Simulation summary

| Formula | Symmetry | Case | Theory | Remark | Thermopower S with 1e+18 carriers/cm³ at 600 K [uV/K] | Thermopower S with 1e+19 carriers/cm³ at 600 K [uV/K] | Thermopower S with 1e+20 carriers/cm³ at 600 K [uV/K] | Thermopower S with 1e+21 carriers/cm³ at 600 K [uV/K] |
|---|---|---|---|---|---|---|---|---|
| AgGe2BO6 | C2/c | p-type transport | HSE06+SOC | The holes are so heavy that they may hop rather than move in bands, which the calculation assumes | 839 | 640 | 442 | 241 |